First-principles data

With DFT (LDA), we obtain for CoNi3SiGe in P3m1 (at 6 GPa) a density of states within about 0.2 eV of the Fermi level of 0.534 states/eV per atom.
With DFT (LDA), we obtain for Zr$_3$NO in R-3, no. 148 (+1.12% shear strain between [1-100] and [0001]) a density of states within about 0.2 eV of the Fermi level of 0.498 states/eV per atom.
With DFT-HSE06, we obtain for molybdenum diarsenide in C2/m, no. 12 a density of states within about 0.2 eV of the Fermi level of 0.192 states/eV per atom.
Calculations on the Mo-Ru-Co compound Mo$_2$RuCo$_5$ in Amm2, no. 38 with DFT-PBEsol yield a density of states within about 0.2 eV of the Fermi level of 0.919 states/eV per atom.
With r²SCAN+rVV10, we obtain for Hf$_2$AuNiCu$_2$In$_2$ in P-4m2, no. 115 a density of states within about 0.2 eV of the Fermi level of 0.210 states/eV per atom.
Calculations on FeIr3 in Pm-3m with MS-B86bl yield a density of states within about 0.2 eV of the Fermi level of 1.013 states/eV per atom, a mean Fermi velocity of 3.652 10⁵ m/s, a spin polarisation near the Fermi level of 34.01 % and a largest spin moment on one atom of 3.016 μB.
Calculations on the Cu-Rh-Co-Ni compound Cu$_2$RhCo$_4$Ni in P4/mmm, no. 123 with DFT-r2SCAN yield a density of states within about 0.2 eV of the Fermi level of 0.878 states/eV per atom, a spin polarisation near the Fermi level of -67.81 %, an elastic constant C11 of 60.83 GPa, an elastic constant C12 of 311.9 GPa, an elastic constant C13 of 156.8 GPa and an elastic constant C33 of 278.7 GPa.
Calculations on the Ti-Ru compound Ti$_4$Ru in R-3m, no. 166 with SCAN yield a density of states within about 0.2 eV of the Fermi level of 0.912 states/eV per atom.
With DFT-HSE06, we obtain for Fe2Co2Pd3 in R3m (+1.6% biaxial strain in the (0001) plane) a density of states within about 0.2 eV of the Fermi level of 0.389 states/eV per atom, a spin polarisation near the Fermi level of -40.66 % and a largest spin moment on one atom of 3.389 μB.
Calculations on NbIr2Cu3Al2 in P3m1 with TM yield a density of states within about 0.2 eV of the Fermi level of 0.528 states/eV per atom.
Calculations on the Mg-Ir-Au compound Mg$_3$IrAu$_2$ in P4/mmm, no. 123 with DFT (LDA) yield a density of states within about 0.2 eV of the Fermi level of 0.297 states/eV per atom.
With r²SCAN+rVV10, we obtain for the Ru-Sn compound RuSn$_8$ in P-62m, no. 189 a density of states within about 0.2 eV of the Fermi level of 0.546 states/eV per atom.